DFT results

one N atom replacing one O atom in amorphous In-Ga-Zn oxide (In:Ga:Zn atomic ratio 2:2:1) (O site originally coordinated by Ga (1.86 Å) and two In (2.09 and 2.23 Å)) was studied in r²SCAN (remark: a learned potential made the glass; not checked against measurements, and a related check on crystals missed; a single hole may be bound too weakly; one site in one model), where its (0/−) CTL below the CBM equals 0.51 eV and its acceptor ionization energy (0/−) equals 1.10 eV.
A random distribution of interstitial oxygen in Mo (Im-3m, no. 229) (c = 6.0/100 per lattice site) was studied in LDA on PBEsol geometries (remark: not fully relaxed), where its density of states at the Fermi level equals 0.65 states/(eV atom).
CoCp adsorbed on Co/Si-terminated CoSi(100) was studied in RPBE//rev-vdW-DF2 (remark: the same calculation in rev-vdW-DF2 missed its lab check), where its formation energy referenced to solid Co and gas-phase CH4 and H2 equals 5.71 eV.
P-site F (FP) in zinc-blende GaP (F-43m, no. 216) (uncharged, F shifted off its lattice site, akin to an interstitial next to a vacancy, 1E20 defects per cm³, temperature 300 K, relaxation-time approx.) was studied in HSE06 (partly with r2SCAN force constants) + T-matrix and Boltzmann transport (remark: the same calculation in r2SCAN missed its lab check), where its phonon frequency at 50% thermal conductivity accumulation equals 1.2 THz and its Λph at 50% cumulative κph equals 720 nm.
Interstitial H (charge 0; as H on metal; nearest metals Ga at 1.8 Å, Ga at 2.5 Å, Zn at 2.7 Å, Zn at 3.1 Å and Zn at 3.3 Å) in amorphous oxide with a metal composition of In:Ga:Zn = 1:3:6 was studied in HSE06 on r2SCAN geometries (remark: not checked against measurements; a learned potential made the glass; this form is never the stable one in HSE06), where its square root of the second central moment of the full EPR spectrum due to In, Ga and H hyperfine interactions equals 22.2 mT, its standard deviation σ of the entire In, Ga and H hyperfine pattern in ESR after removing the nucleus with the largest contribution equals 12.2 mT and its spin-density participation ratio normalised to a cell of about 150 atoms equals 0.033.
Al(C2H5)Cl2 adsorbed on Al-terminated γ-TiAl(110) was studied in r2SCAN+rVV10//rev-vdW-DF2 (remark: the same calculation in rev-vdW-DF2 missed its lab check; the slab's lower magnetic state isn't used), where its ΔE_ads (negative for stable adsorption) equals -1.94 eV and its formation energy relative to Al(s), CH4(g), HCl(g) and H2(g) equals -2.60 eV.
the gas-phase reaction cyclo[CH2CH2CH2CH2CHCH] → chd + H2 (chd: 1,3-cyclohexadiene) was studied in PBE0-D3(BJ), where its imaginary frequency of the transition state (magnitude) equals 1055 1/cm, its C–H distance in the transition state, breaking bond equals 1.627 Å and its forming H–H bond length in the transition state equals 0.906 Å.
Ge-Ge bond cleavage by HF in the germanium cluster model Ge(GeH3)2(OH)-GeH3 in water (3 extra explicit H2O, [etchant] = 1 M, direct route, no adduct) was studied in LC-ωPBE-D3(BJ)/SMD//B3LYP-D4 (remark: this method missed its lab check), where its Gibbs free energy of the reactant complex relative to the separated reactants at 25 °C equals 13.8 kJ/mol, its Gibbs energy of the first transition state relative to the separated reactants (Ge-F forms, Ge-Ge breaks and 2 H transfers, 25 °C) equals 154.5 kJ/mol, its relative free energy of the post-cleavage intermediate carrying a new group on its center (25 °C, sum of isolated reactants set to zero) equals 149.1 kJ/mol and its relative free energy of the product complex (PC) at 25 °C, with the sum of the isolated reactants set to zero equals 7.5 kJ/mol.
the gas-phase dissociative ionization e⁻ + BH(NEtMe) → BH⁺ + NEtMe + 2 e⁻ was studied in PBE0-D3(BJ)//ωB97X-D3(BJ) (remark: not checked against measurements), where its thermochemical reaction threshold ΔE(0 K) equals 14.38 eV.
Within r²SCAN, an O atom (bonded to 4 In; 3.68 Å from the defect) at an O vacancy (charge 0; the missing O was bonded to 3 In and 1 Ga; nearest metals In at 1.8 Å, Ga at 1.9 Å, In at 2.6 Å, In at 3.4 Å and In at 3.6 Å) in amorphous oxide with a metal composition of In:Ga:Zn = 2:1:1 (remark: such values missed their lab check; a learned potential made the glass) is found to have a C_Q (e²qQ/h) of ¹⁷O of -1.51 MHz and an electric-field-gradient (EFG) asymmetry η of 0.62.
the reaction SiHCl3* → SiCl3* + H* on Si/Ti-terminated C54-TiSi2(131) (axes a < b < c) was studied in optB88-vdW//rev-vdW-DF2 (remark: the same calculation in rev-vdW-DF2 missed its lab check; further bonds break past the saddle), where its activation barrier relative to the adsorbed reactant equals 0.17 eV and its energy of the activated complex relative to the reactant in the gas phase equals -0.86 eV.
Within transition-state theory on ωB97M-V//r2SCAN+rVV10, the reaction [CHO2]* + MoO2Cl2 → Cl* + [CHO2]MoO2Cl* at a full inhibitor layer of HCOOH (bound by HCOOH + OH* → CHO2* + H2O; 4.5 per nm²) on amorphous Al2O3 with 7.2 OH per nm² (1.11 nm² cell, gas at 10 Pa) (remark: not checked against measurements; an unconfirmed saddle; one patch of a glass that a learned potential made; the slab has a lower form; with estimated vibrations) is found to have a log k (base 10, k in s⁻¹) for the surface reaction from the adsorbed state at 400 °C of 1.8.
Within CCSD(T)//PBE0-D3(BJ), the gas-phase reaction Al(CH3)2I → Al(CH2)I + CH4 (remark: not checked against measurements) is found to have a ΔH_rxn at 298 K of 271.3 kJ/mol.
an adatom of Y on free-standing monolayer InSe was studied in HSE (remark: the same atoms are lower as another defect; not checked against measurements), where its E_f^0 referenced to hcp yttrium equals 0.77 eV.
Within r2SCAN+rVV10 on rescaled PBEsol geometries, the In impurity on the (111) surface of Pd (Fm-3m, no. 225) (unreconstructed stepped (332) surface with 12.7 Å wide terraces separated by close-packed, {111}-microfaceted B steps, one In every 8.2 Å along the step direction) (remark: not checked against measurements; run without spin, though the metal is nearly magnetic) is found to have a step binding energy (most stable step site vs. most stable terrace site, positive if the step is favored) of 0.06 eV, a change in step energy per unit length on moving In from the terrace to the step of -7 meV/Å, a log₁₀ of the step/terrace Boltzmann population ratio per site at 25 °C (lowest-energy site of each, dilute limit) of 1.0, a log₁₀ of the step/terrace Boltzmann population ratio per site at 200 °C (lowest-energy site of each, dilute limit) of 0.7 and a log₁₀ of the step/terrace Boltzmann population ratio per site at 400 °C (lowest-energy site of each, dilute limit) of 0.5.
Within r²SCAN, a Ga atom (bonded to 4 O; 3.51 Å from the defect) at an O vacancy (charge 0; the missing O was bonded to 2 In and 1 Zn; nearest metals Zn at 1.6 Å, In at 1.9 Å, In at 2.5 Å, Ga at 3.0 Å and Ga at 3.5 Å) in amorphous InGaZnO4 of low density (4.75 g/cm³) (remark: such values missed their lab check; a learned potential made the glass) is found to have a gallium-71 quadrupolar coupling C_Q of -22.1 MHz and an electric-field-gradient (EFG) asymmetry η of 0.15.
Within GGA-PBEsol, the band of the antisymmetric Ti-N stretch of NH bonded to three Ti (mixed with the skeletal bend at NH bonded to three Ti; 6 modes per cell) on TiN(111), with a full layer of NH in the places of the next N (lateral cell size 0.9 nm²) (remark: such values missed their lab check in r2SCAN+rVV10; an idealized termination; less sure, as it couples to atoms that were held) is found to have an intensity-weighted band center in the harmonic approximation of 392 1/cm.
Within r2SCAN+rVV10//rev-vdW-DF2, CH3NHCHCH2 adsorbed on Co(0001) (remark: the same calculation in rev-vdW-DF2 missed its lab check) is found to have a ΔE_ads (negative for stable adsorption) of -1.63 eV and a formation energy taking CH4(g), NH3(g) and H2(g) as reference states of 2.42 eV.
polar orthorhombic (Pca21) ZrO2 with Ce on 6.25% of the cation sites (stress-free, one quasi-random Zr30Ce2O64 cell, uniform polarization reversal through the tetragonal structure) was studied in r²SCAN (remark: not checked against measurements), where its polarization switching barrier equals 32.5 meV per formula unit, its reaction energy of polarization switching, E_final − E_initial, without dopant rearrangement equals 2.7 meV per formula unit and its ferroelectric polarization Ps along c, half of the total reversal 2P_s equals 48.9 μC cm⁻².
Within binary-encounter-Bethe (BEB) theory on Hartree-Fock orbitals with an ωB97M-V threshold, gaseous TiCp(NH2)3 (name: triamido(cyclopentadienyl)titanium) (remark: not checked against measurements; Hartree-Fock's electronic state may differ from DFT's) is found to have a Maxwellian electron-impact ionization rate coefficient at Te = 2 eV of 8.1e-16 m³/s, a Maxwellian electron-impact ionization rate coefficient at Te = 3 eV of 5.5e-15 m³/s, a Maxwellian electron-impact ionization rate coefficient at Te = 5 eV of 3.2e-14 m³/s and a Maxwellian electron-impact ionization rate coefficient at Te = 10 eV of 1.6e-13 m³/s.
Within r2SCAN + defect scattering theory, the Cl interstitial (Cl_i) in Ru (P63/mmc, no. 194) is found to have an isotropic average of the dilute-limit defect resistivity per at.% of 9.03 μΩ cm per at.%, a dilute-limit defect resistivity per at.% for current along a of 9.79 μΩ cm per at.% and a Δρ0,c per at.% in the dilute limit of 7.52 μΩ cm per at.%.
Si-site Sn next to O-site C (SnSi–CO) in low quartz (SiO2) (q = +1, S = 1/2, approximately C1 symmetry) was studied in HSE (remark: this charge is never the stable one), where its total net spin on carbon atoms equals 0.72 electrons, its total net spin on oxygen atoms equals 0.21 electrons, its total net spin on silicon atoms equals 0.05 electrons and its total net spin on tin atoms equals 0.02 electrons.
Within DD-r2SCAN, Ga-site Cr (CrGa) in hexagonal GaN (N↑ − N↓ equivalent to 2 μB at q = +1 and 3 μB at q = 0) (remark: such values missed their lab check) is found to have a photon energy of vertical emission on electron capture at charge +1, if radiative of 0.75 eV, a vertical absorption energy for exciting an electron from the defect at charge 0 to the conduction band of 2.33 eV, a vertical luminescence energy for valence-band hole capture, initial defect charge 0 of 1.36 eV and a vertical excitation energy from the VBM to the defect level, initial charge state +1 of 2.94 eV.
Within HSE, the H interstitial next to a Pd substitutional (H_i–Pd_Si) in diamond cubic Si (Fd-3m, no. 227) (N↑ − N↓ equivalent to 0 μB at q = +1 and 1 μB at q = 0) (remark: such values missed their lab check) is found to have a free-to-bound emission linewidth at 0 K (hole capture in charge state 0) of 0.11 eV.